Simulation summary

KBaTi2O6 in Pmm2 by DFT (r2SCAN) → density of states within about 0.2 eV of the Fermi level 0.499 states/eV per atom
CoNi5 in Cmmm, #65 by DFT (r2SCAN) → density of states within about 0.2 eV of the Fermi level 1.031 states/eV per atom, spin polarisation near the Fermi level -72.56 %, largest spin moment on one atom 1.988 μB
AuIn2Ga in R3m, #160 by r2SCAN+SOC → density of states within about 0.2 eV of the Fermi level 0.345 states/eV per atom, mean Fermi velocity 11.01 10⁵ m/s
HfCo2In in Fm-3m, #225 by OFR2 → density of states within about 0.2 eV of the Fermi level 0.363 states/eV per atom, mean Fermi velocity 4.340 10⁵ m/s, spin polarisation near the Fermi level 72.81 %, largest spin moment on one atom 0.692 μB
ScZnGaAl in Pmmm, #47 by SCAN → density of states within about 0.2 eV of the Fermi level 0.285 states/eV per atom, mean Fermi velocity 8.115 10⁵ m/s
YZr2N3 in I4/mmm, #139, -1% equibiaxial strain in (001) by DFT (r2SCAN) → density of states within about 0.2 eV of the Fermi level 0.252 states/eV per atom, energy relative to the unstrained cell 4.448 meV/atom, mean in-plane stress, positive in tension -5.623 GPa
L21 TaNi2Ga by DFT (PBEsol) → density of states within about 0.2 eV of the Fermi level 0.548 states/eV per atom, mean Fermi velocity 3.641 10⁵ m/s, Drude plasma energy (mean over directions) 4.064 eV, resistivity times mean free path, ρλ (mean over directions) 12.34 10⁻¹⁶ Ω m²
Ta5W in P4/mmm, #123 by DFT (r2SCAN) → density of states within about 0.2 eV of the Fermi level 1.105 states/eV per atom, Drude plasma energy (mean over directions) 7.359 eV, Drude plasma energy (in the basal plane) 8.011 eV, Drude plasma energy (along c) 5.842 eV, resistivity times mean free path, ρλ (mean over directions) 5.676 10⁻¹⁶ Ω m², resistivity times mean free path, ρλ (in the basal plane) 4.726 10⁻¹⁶ Ω m²
Cu3Au-type ZnPt3, at the lattice parameters of CoPt3 by hybrid DFT (HSE06) (remark: doubtful) → density of states within about 0.2 eV of the Fermi level 0.699 states/eV per atom, mean Fermi velocity 4.940 10⁵ m/s
L12 MnPt3 in Pm-3m, #221, +1% equibiaxial strain in (111) by SCAN → density of states within about 0.2 eV of the Fermi level 0.643 states/eV per atom, mean Fermi velocity 4.988 10⁵ m/s, spin polarisation near the Fermi level 30.17 %, largest spin moment on one atom 4.027 μB, energy relative to the unstrained cell 3.867 meV/atom, mean in-plane stress, positive in tension 4.342 GPa; vs expt.: unstrained MnPt3 (Cu3Au type, Pm-3m): ordered moment 3.6 μB (for Mn, 77 K, atomically ordered)
HgCd2Sn2Te5 in Imm2, #44, at the lattice parameters of HgPb2Sn2Te5 by v2-sregTM → density of states within about 0.2 eV of the Fermi level 0.284 states/eV per atom
AlNb2C2 in Immm, #71, at the lattice parameters of ZrNb2C2 by MS1 → density of states within about 0.2 eV of the Fermi level 0.476 states/eV per atom
Cu6Al2B in Fm-3m, #225 by DFT (r2SCAN) → density of states within about 0.2 eV of the Fermi level 0.279 states/eV per atom
HfPtAgCu in I-4m2 by DFT (PBEsol) → density of states within about 0.2 eV of the Fermi level 0.476 states/eV per atom, mean Fermi velocity 3.074 10⁵ m/s, shear modulus (Hill average) 49.71 GPa, Young's modulus (Hill average) 136.4 GPa, elastic constant C11 207.1 GPa, elastic constant C12 156.6 GPa
Zr3Zn in Pm-3m, #221 by SG4 → density of states within about 0.2 eV of the Fermi level 0.906 states/eV per atom, Drude plasma energy (mean over directions) 3.741 eV, resistivity times mean free path, ρλ (mean over directions) 14.41 10⁻¹⁶ Ω m²
CrLi8 in I4/mmm, on the lattice of CrAu8 by DFT (PBEsol) → density of states within about 0.2 eV of the Fermi level 0.413 states/eV per atom, spin polarisation near the Fermi level -13.99 %, largest spin moment on one atom 4.166 μB
IrB in P-6m2 by DFT (PBEsol) → density of states within about 0.2 eV of the Fermi level 0.402 states/eV per atom, mean Fermi velocity 4.441 10⁵ m/s, Drude plasma energy (mean over directions) 5.169 eV, Drude plasma energy (in the basal plane) 5.706 eV, Drude plasma energy (along c) 3.877 eV, resistivity times mean free path, ρλ (mean over directions) 10.65 10⁻¹⁶ Ω m²
famatinite (Cu3SbS4), uniaxial strain ε = +1% along [100] by rev-vdW-DF2 → density of states within about 0.2 eV of the Fermi level 0.202 states/eV per atom
PtCoO2 in R-3m, -1.5% biaxial strain in the (10-10) plane by DFT (PBEsol) (remark: doubtful: the average over energy may be far from the value at the Fermi level itself, and can even change the other way) → density of states within about 0.2 eV of the Fermi level 0.134 states/eV per atom
Y2HfN3 in P-3m1, #164 by DFT (PBEsol) → density of states within about 0.2 eV of the Fermi level 0.183 states/eV per atom, shear modulus (Hill average) 150.5 GPa, Young's modulus (Hill average) 363.2 GPa, elastic constant C11 399.4 GPa, elastic constant C12 101.8 GPa, elastic constant C13 114.5 GPa
Hf2CSb in R-3m, #166 by DFT (PBEsol) → density of states within about 0.2 eV of the Fermi level 0.524 states/eV per atom, mean Fermi velocity 5.481 10⁵ m/s, shear modulus (Hill average) 49.43 GPa, Young's modulus (Hill average) 133.4 GPa, elastic constant C11 207.8 GPa, elastic constant C12 117.5 GPa
Hf2TiC2 in R-3m, #166 by optB88-vdW → density of states within about 0.2 eV of the Fermi level 0.481 states/eV per atom
Sr2Li2CoO2S2 in I4/mmm, #139, uniaxial strain ∥ [001]: +1.5%, transverse dimensions constant by DFT (LDA) → density of states within about 0.2 eV of the Fermi level 0.349 states/eV per atom, spin polarisation near the Fermi level -68.82 %, largest spin moment on one atom 1.585 μB
YNi2B2 in C2/c, #15 by r2SCAN+rVV10 → density of states within about 0.2 eV of the Fermi level 0.433 states/eV per atom